First-principles data

GGA-PBEsol gives orthorhombic VNbMo2Se8 (No. 25) (remark: doubtful: it includes the strain energy of another functional's geometry) a ΔH_mix relative to MoVSe4 (Pmma) and MoNbSe4 (Pmma) of 2.970 meV atom⁻¹.